First-principles data

A (100) slab of monoclinic CsCaMnCl6 [C2] (13.8 Å thick film) was studied in DFT (LDA), where its E_vac − E_CBM equals 6.04 eV.